formula & space group & functional & result \\
\hline
Hf$_5$VN$_6$ & No. 12 & r2SCAN & electrons per atom (filled shells, Hf 5d) 2.4; band centre from the Fermi level (filled shells, Hf 5d) -4.92 eV; electrons per atom (filled shells, V 3d) 3.6; band centre from the Fermi level (filled shells, V 3d) -2.56 eV; electrons per atom (filled shells, N 2p) 4.2; band centre from the Fermi level (filled shells, N 2p) -5.77 eV \\
RbVBr$_5$ & No. 44 & r2SCAN+U+rVV10 & electrons per atom (filled shells, Rb 4p) 6.0; band centre from the valence band top (filled shells, Rb 4p) -9.88 eV; electrons per atom (filled shells, V 3d) 3.5; band centre from the valence band top (filled shells, V 3d) -2.42 eV; electrons per atom (filled shells, Br 4p) 5.4; band centre from the valence band top (filled shells, Br 4p) -1.85 eV \\
NaCoPO$_4$ & No. 62 & r2SCAN+U & electrons per atom (filled shells, Co 3d) 7.2; band centre from the valence band top (filled shells, Co 3d) -2.35 eV; electrons per atom (filled shells, P 3p) 1.1; band centre from the valence band top (filled shells, P 3p) -5.54 eV; electrons per atom (filled shells, O 2p) 5.1; band centre from the valence band top (filled shells, O 2p) -3.29 eV \\
C19H13ClO2 & P21 & r2SCAN+rVV10 & electrons per atom (filled shells, C 2p) 2.8; band centre from the valence band top (filled shells, C 2p) -4.74 eV; electrons per atom (filled shells, H 1s) 0.7; band centre from the valence band top (filled shells, H 1s) -5.74 eV; electrons per atom (filled shells, O 2p) 4.5; band centre from the valence band top (filled shells, O 2p) -3.38 eV \\